{"formula": "intermetallic RuRh3 (100)", "sg": "I4/mmm", "case": "3.8 Å slab", "xc": "r2SCAN", "nearest-neighbor distance averaged over all atoms [Å]": 2.533, "height difference between the highest and lowest nuclei in the film [Å]": 2.152, "min. internuclear distance [Å]": 2.507}
{"formula": "tungsten chromium boride (WCrB2)", "sg": "I41md", "case": "(100) surface, 6.0 Å slab", "xc": "PBEsol", "nearest-neighbor distance averaged over all atoms [Å]": 1.981, "height difference between the highest and lowest nuclei in the film [Å]": 4.855, "min. internuclear distance [Å]": 1.737}
{"formula": "intermetallic Ca2PdCuAl4 (010)", "sg": "Amm2", "case": "6.2 Å slab", "xc": "r2SCAN", "nearest-neighbor distance averaged over all atoms [Å]": 2.641, "height difference between the highest and lowest nuclei in the film [Å]": 4.173, "min. internuclear distance [Å]": 2.504}
{"formula": "intermetallic NbPt2 (100)", "sg": "Immm", "case": "7.0 Å slab", "xc": "r2SCAN", "nearest-neighbor distance averaged over all atoms [Å]": 2.672, "height difference between the highest and lowest nuclei in the film [Å]": 5.478, "min. internuclear distance [Å]": 2.642}